crystal  case  theory  remark  result
dissociation of adsorbed CCH2CH2CH(O)CHC into adsorbed CCH2CHCH(O)CHC and H on Ru(0001)  -  rev-vdW-DF2  not checked against measurements  energy of reaction with all species adsorbed separately 0.39 eV
dissociation of adsorbed CH3NH2 into adsorbed CH3NH and H on Mo(110)  -  RPBE//rev-vdW-DF2  not checked against measurements  energy of reaction with all species adsorbed separately -0.60 eV
surface reaction CCHCHC(C)C_ads → CCHCHCC_ads + C_ads over Ir(211)  -  r²SCAN+rVV10//rev-vdW-DF2  not checked against measurements  energy of reaction with all species adsorbed separately -0.33 eV
O-covered W(110) (3.5 O atoms per nm² on the terrace)  etch step *WO + *O → WO2(g) (the W is an adatom, and takes O from the terrace), periodic surface cell, 1.13 nm² in area  rev-vdW-DF2//r²SCAN+rVV10  not checked against measurements  reaction energy to the separated products 5.92 eV; ΔE to the adsorbed final state, prior to desorption 0.24 eV; ΔE_des of the gaseous product 5.67 eV; ΔE_reaction (product adsorbed, most stable form found) -0.51 eV; energy cost of releasing the gaseous product from its lowest adsorbed form found 6.43 eV
SiOCH, modeled as methylated amorphous SiO2 with 2.8 Si-CH3 and 1.4 OH per nm²  reaction EtOH → OEt* + H* (by O-H scission, opening one of the surface's Si-O bonds; EtOH = ethanol), 1.45 nm² of surface per supercell  rev-vdW-DF2//r²SCAN+rVV10  not checked against measurements; one patch of a glass that a learned potential made; the slab may have a lower form  energy of the adsorbed products relative to the separated reactants -0.62 eV
dissociation of Al(N(CH3)2)3Cl* into Al(N(CH3)2)2Cl* and N(CH3)2* on Al/Sc-terminated Al3Sc(111)  -  RPBE//rev-vdW-DF2  this method puts whole depositions too far uphill  energy of reaction with all species adsorbed separately -0.30 eV